{"compound": "PbBi₂S₄", "space_group": "#63", "method": "DFT (PBEsol)", "remark": "doubtful", "imaginary part of the refractive index at 589 nm": 1.850}
{"compound": "CrMoIr₂", "space_group": "#10", "method": "DFT (PBEsol)", "remark": "doubtful", "imaginary part of the refractive index at 589 nm": 4.411, "imaginary part of the refractive index at 193 nm": 2.837}
{"compound": "Lu3ScSb4", "space_group": "Pm-3m", "system": "+1.5% uniaxial strain along [111]", "method": "DFT (r2SCAN)", "remark": "doubtful", "imaginary part of the refractive index at 589 nm": 1.776}
{"compound": "ordered Ga₀.₈Al₀.₂P₀.₄As₀.₆", "space_group": "#44", "system": "(010)-plane biaxial strain: +1.2%", "method": "DFT (PBEsol)", "remark": "doubtful", "imaginary part of the refractive index at 589 nm": 0.525}
{"compound": "ordered In₀.₈Al₀.₂P₀.₈Sb₀.₂", "space_group": "#44", "system": "under 4 GPa", "method": "DFT (r2SCAN)", "remark": "doubtful", "imaginary part of the refractive index at 589 nm": 0.248, "index of refraction at 193 nm": 1.284}